Computed values

C8H8O2Te2 (P-1), at 1.5 GPa / r2SCAN+D3(BJ) / N(E) within ~0.4 eV of E_F: 0.086 states/eV per atom
Hf4Fe4Au2Rh2AlIn3 (Fmm2) / HSE12s / N(E) within ~0.4 eV of E_F: 0.198 states/eV per atom / spin polarization near the Fermi level: 51.02 % / maximum spin magnetic moment on a single atom: 2.984 μB
Hf1 Rh3 Ta2 Zn6 (Cmm2, No. 35) / hybrid DFT (HSE06) / N(E) within ~0.4 eV of E_F: 0.336 states/eV per atom
Bi1 La2 Te1 (Cmme, No. 67) / r2SCAN+SOC / N(E) within ~0.4 eV of E_F: 0.524 states/eV per atom / total-energy difference E − E(ordered I41/amd): 1.809 meV per atom
Al4 Cu2 Mo1 Nb1 (C2, No. 5) / r2SCAN+SOC / N(E) within ~0.4 eV of E_F: 0.575 states/eV per atom / total-energy difference E − E(ordered P-4m2): -4.341 meV per atom
Au8 Cd3 (C2/m, No. 12) / hybrid DFT (HSE06) / N(E) within ~0.4 eV of E_F: 0.242 states/eV per atom
Ta6CrOsRu4 (Immm) / hybrid DFT (HSE06) / N(E) within ~0.4 eV of E_F: 0.631 states/eV per atom
Ag1 Cu1 Ge1 Hg1 Se4 (Ama2, No. 40), +2.4% uniaxial strain along [100], other dimensions held / WC / N(E) within ~0.4 eV of E_F: 0.437 states/eV per atom
Ag2 Br6 Cs1 Rb1 (P4/mmm, No. 123), P4/mmm order with 67% unlike pairs / DFT (r2SCAN) (remark: doubtful: the cells may differ in a second way, such as a distortion that only some of them made, so their differences needn't come from the stated change) / N(E) within ~0.4 eV of E_F: 0.273 states/eV per atom / total-energy difference E − E(ordered I-4m2): 0.834 meV per atom
Sn2 V1 (Fddd, No. 70) / DFT (LDA) / N(E) within ~0.4 eV of E_F: 0.716 states/eV per atom
Co3 Fe1 (P4/mmm, No. 123), on the lattice of FeRu3 / hybrid DFT (HSE06) / N(E) within ~0.4 eV of E_F: 0.395 states/eV per atom / spin polarization near the Fermi level: -3.66 % / maximum spin magnetic moment on a single atom: 3.600 μB
RuSi2 (Immm) / vdW-DF-C09 / N(E) within ~0.4 eV of E_F: 0.228 states/eV per atom
Co1 Fe3 V1 Zr1 (R3m, No. 160) / DFT-PBEsol (remark: doubtful) / N(E) within ~0.4 eV of E_F: 1.277 states/eV per atom / maximum spin magnetic moment on a single atom: 1.333 μB
Hf3 Pt1 Te8 (P-3m1, No. 164) / rev-vdW-DF2 / N(E) within ~0.4 eV of E_F: 0.299 states/eV per atom
simple cubic arsenic / MS2 / N(E) within ~0.4 eV of E_F: 0.304 states/eV per atom
Cr2 Hf1 Mo3 N6 (P3m1, No. 156) / DFT (r2SCAN) / N(E) within ~0.4 eV of E_F: 0.555 states/eV per atom